Relaxed structures from a DFT study of the reaction AsH2* → AsH* + H* (decomposition of an adsorbed fragment; the group's H moves to a surface As atom that is three or more bonds from its site) at two bonded surface atoms (Al-AsH2 and As-H) on otherwise clean AlAs(110)

They can include metastable forms and reference structures, such as a clean host or a free molecule. Learned potentials proposed many of the starting structures, and made any amorphous part.

A slab (Al30As31H15), relaxed in r2SCAN+rVV10 with the first 24 atoms held:
76
Lattice="12.0183 0 0 0 11.331 0 0 0 25" pbc="T T F"
H 0 0.912 6
H 4.006 0.912 6
H 8.012 0.912 6
H 2.003 3.366 6.041
H 6.009 3.366 6.041
H 10.015 3.366 6.041
H 0 6.578 6
H 4.006 6.578 6
H 8.012 6.578 6
H 2.003 9.031 6.041
H 6.009 9.031 6.041
H 10.015 9.031 6.041
Al 0 0 7.29
Al 4.006 0 7.29
Al 8.012 0 7.29
As 2.003 4.249 7.29
As 6.009 4.249 7.29
As 10.015 4.249 7.29
Al 0 5.665 7.29
Al 4.006 5.665 7.29
Al 8.012 5.665 7.29
As 2.003 9.915 7.29
As 6.009 9.915 7.29
As 10.015 9.915 7.29
As 0 1.344 9.319
As 4.008 1.344 9.32
As 8.01 1.351 9.314
Al 2.005 2.755 9.253
Al 6.008 2.766 9.27
Al 10.014 2.761 9.268
As 0.001 7.02 9.311
As 4.008 7.002 9.33
As 8.011 7.009 9.319
Al 2.013 8.425 9.269
Al 6.006 8.423 9.265
Al 10.009 8.425 9.263
As 2.007 4.179 11.26
As 6.01 4.16 11.298
As 10.012 4.162 11.3
Al 4.023 5.598 11.332
Al 8.006 5.593 11.303
Al 12.01 5.59 11.277
As 2.007 9.814 11.306
As 6.016 9.814 11.298
As 10.002 9.822 11.289
Al 4.015 11.241 11.29
Al 12.014 11.233 11.283
Al 8.006 11.26 11.288
Al 2.011 2.711 13.231
As 12.006 1.346 13.287
As 4.034 1.354 13.295
As 8.001 1.376 13.284
As 4.014 6.978 13.35
As 8.002 7.012 13.319
As 12.015 7.059 13.264
Al 6.008 2.833 13.396
Al 10.009 2.782 13.367
Al 2.051 8.443 13.391
Al 5.986 8.441 13.378
Al 9.991 8.457 13.365
Al 11.848 5.255 14.828
Al 0.002 10.821 14.831
Al 4.02 10.832 14.846
Al 8.011 10.856 14.831
Al 7.974 5.159 14.889
As 2.032 4.269 15.149
Al 4.179 5.609 15.411
As 6.013 3.982 15.54
As 9.983 3.973 15.54
As 2.008 9.684 15.518
As 6.025 9.678 15.51
As 10.01 9.676 15.501
H 1.844 3.332 16.317
H 2.498 6.903 17.423
As 4.012 6.832 17.531
H 3.941 5.48 18.234

A slab (Al30As31H15), relaxed in r2SCAN+rVV10 with the first 24 atoms held:
76
Lattice="12.0183 0 0 0 11.331 0 0 0 25" pbc="T T F"
H 0 0.912 6
H 4.006 0.912 6
H 8.012 0.912 6
H 2.003 3.366 6.041
H 6.009 3.366 6.041
H 10.015 3.366 6.041
H 0 6.578 6
H 4.006 6.578 6
H 8.012 6.578 6
H 2.003 9.031 6.041
H 6.009 9.031 6.041
H 10.015 9.031 6.041
Al 0 0 7.29
Al 4.006 0 7.29
Al 8.012 0 7.29
As 2.003 4.249 7.29
As 6.009 4.249 7.29
As 10.015 4.249 7.29
Al 0 5.665 7.29
Al 4.006 5.665 7.29
Al 8.012 5.665 7.29
As 2.003 9.915 7.29
As 6.009 9.915 7.29
As 10.015 9.915 7.29
Al 6.013 8.414 9.236
As 3.998 1.345 9.322
As 12.017 1.342 9.329
As 8.02 1.361 9.312
Al 2 2.751 9.257
Al 6.003 2.754 9.266
Al 10.023 2.763 9.273
As 4.002 7.009 9.314
As 8.019 7.002 9.318
As 12.017 7.002 9.325
Al 1.997 8.432 9.276
Al 10.019 8.43 9.273
As 6.016 9.913 11.184
As 1.999 4.135 11.295
As 6.012 4.113 11.313
As 10.014 4.113 11.337
Al 4.012 5.54 11.259
Al 8.017 5.537 11.27
Al 12.004 5.556 11.29
As 1.987 9.848 11.301
As 10.028 9.854 11.299
Al 3.978 11.279 11.323
Al 8.042 11.293 11.3
Al 0.002 11.306 11.351
Al 6.002 8.425 13.091
As 4.003 7.025 13.176
As 8 7.006 13.199
As 0.011 7.053 13.239
Al 2.086 2.752 13.347
Al 9.993 8.429 13.327
As 4.025 1.251 13.395
As 8.002 1.323 13.376
As -0.001 1.404 13.422
Al 5.969 2.759 13.414
Al 2.031 8.482 13.37
Al 9.977 2.84 13.497
Al 11.862 5.338 14.904
Al 8.128 10.746 14.879
Al 0.038 10.783 14.89
Al 7.849 5.511 15.128
As 2.132 4.467 15.235
Al 4.43 5.689 15.156
As 5.974 9.628 15.256
Al 3.863 11.115 15.42
As 6.035 3.943 15.529
As 1.98 9.567 15.544
As 10.072 9.555 15.532
As 9.912 4.172 15.607
As 6.123 7.35 16.267
H 2.05 3.539 16.423
H 4.06 0.684 16.711
H 5.957 7.639 17.746

A slab (Al30As31H15), relaxed in r2SCAN+rVV10 with the first 24 atoms held:
76
Lattice="12.0183 0 0 0 11.331 0 0 0 25" pbc="T T F"
H 0 0.912 6
H 4.006 0.912 6
H 8.012 0.912 6
H 2.003 3.366 6.041
H 6.009 3.366 6.041
H 10.015 3.366 6.041
H 0 6.578 6
H 4.006 6.578 6
H 8.012 6.578 6
H 2.003 9.031 6.041
H 6.009 9.031 6.041
H 10.015 9.031 6.041
Al 0 0 7.29
Al 4.006 0 7.29
Al 8.012 0 7.29
As 2.003 4.249 7.29
As 6.009 4.249 7.29
As 10.015 4.249 7.29
Al 0 5.665 7.29
Al 4.006 5.665 7.29
Al 8.012 5.665 7.29
As 2.003 9.915 7.29
As 6.009 9.915 7.29
As 10.015 9.915 7.29
Al 2.011 8.416 9.246
As 8.019 1.335 9.328
As 4.01 1.354 9.318
As 12.014 1.351 9.315
Al 2.006 2.754 9.259
Al 6.025 2.758 9.265
Al 10.006 2.759 9.264
As 0.002 7.015 9.318
As 4.003 6.994 9.321
As 8.005 7.013 9.323
Al 5.995 8.421 9.255
Al 10.007 8.432 9.28
As 2.022 4.138 11.299
As 6.019 4.131 11.302
As 10.013 4.169 11.285
Al 0.004 5.561 11.273
Al 4.034 5.565 11.303
Al 8.003 5.584 11.301
As 1.995 9.848 11.256
As 6.01 9.839 11.261
As 9.99 9.837 11.319
Al 4.02 11.243 11.279
Al 11.994 11.254 11.286
Al 7.993 11.296 11.357
As 4.099 7.013 13.24
Al 2.069 8.34 13.194
As 4.083 1.291 13.345
As 12.005 1.422 13.275
Al 2.079 2.733 13.334
As 8.028 6.983 13.325
As 12.014 7.036 13.252
As 8.03 1.359 13.399
Al 6.059 2.822 13.418
Al 9.984 2.843 13.379
Al 6.102 8.539 13.367
Al 9.989 8.451 13.385
Al 7.871 10.52 14.589
Al 11.908 5.251 14.846
Al 11.692 10.946 14.806
Al 8.013 5.124 14.887
Al 4.165 10.769 14.907
As 1.88 9.94 15.131
As 2.143 4.376 15.221
Al 4.321 5.783 15.357
As 6.012 4.011 15.545
As 10.041 3.99 15.576
As 9.935 9.603 15.582
As 5.843 9.28 15.726
H 1.798 8.977 16.282
H 1.97 3.456 16.406
H 3.144 7.908 17.079
As 4.566 7.385 17.228

A slab (Al30As31H15), relaxed in r2SCAN+rVV10 with the first 24 atoms held:
76
Lattice="12.0183 0 0 0 11.331 0 0 0 25" pbc="T T F"
H 0 0.912 6
H 4.006 0.912 6
H 8.012 0.912 6
H 2.003 3.366 6.041
H 6.009 3.366 6.041
H 10.015 3.366 6.041
H 0 6.578 6
H 4.006 6.578 6
H 8.012 6.578 6
H 2.003 9.031 6.041
H 6.009 9.031 6.041
H 10.015 9.031 6.041
Al 0 0 7.29
Al 4.006 0 7.29
Al 8.012 0 7.29
As 2.003 4.249 7.29
As 6.009 4.249 7.29
As 10.015 4.249 7.29
Al 0 5.665 7.29
Al 4.006 5.665 7.29
Al 8.012 5.665 7.29
As 2.003 9.915 7.29
As 6.009 9.915 7.29
As 10.015 9.915 7.29
As 4.009 1.35 9.314
As 8.011 1.34 9.317
As 12.015 1.349 9.314
Al 2.003 2.755 9.253
Al 6.017 2.761 9.264
Al 10.006 2.759 9.265
As 0 7.013 9.318
As 4.009 7 9.328
As 8.012 7.008 9.324
Al 2.011 8.414 9.251
Al 6.009 8.422 9.268
Al 10.01 8.425 9.27
As 2.004 4.17 11.271
As 6.02 4.155 11.289
As 10.004 4.163 11.293
Al 4.029 5.576 11.316
Al 8.006 5.596 11.315
Al 12.002 5.579 11.288
As 2.005 9.832 11.27
As 6.022 9.815 11.302
As 10 9.827 11.301
Al 4.03 11.231 11.27
Al 12 11.233 11.273
Al 8.009 11.265 11.314
Al 2.046 8.347 13.234
As 4.054 1.367 13.257
As 8.006 1.363 13.307
As 11.99 1.378 13.254
Al 2.02 2.726 13.26
As 4.043 6.962 13.323
As 8.003 6.999 13.341
As 11.973 7.055 13.274
Al 6.036 2.849 13.395
Al 9.983 2.816 13.376
Al 6.006 8.464 13.391
Al 9.953 8.509 13.405
Al 8.004 10.71 14.703
Al 11.851 5.22 14.812
Al 4.224 10.914 14.841
Al 11.797 10.911 14.82
Al 7.974 5.106 14.864
As 2.052 4.278 15.18
As 2.001 9.951 15.162
Al 4.204 5.62 15.404
As 5.999 3.962 15.554
As 9.99 3.965 15.569
As 6.031 9.609 15.599
As 9.982 9.647 15.616
H 1.865 3.336 16.343
H 2.019 9.021 16.343
H 2.538 7.095 17.197
As 4.052 7.014 17.405
